Simulation summary

formula	symmetry	functional	result
La4TaN5	I4	r2SCAN	formation energy -1.5 eV/atom
Sc3TiN4	Cmmm	anisotropic Eliashberg theory in r2SCAN	Tc (anisotropic Eliashberg, r2SCAN, any SOC correction included) 1.4 K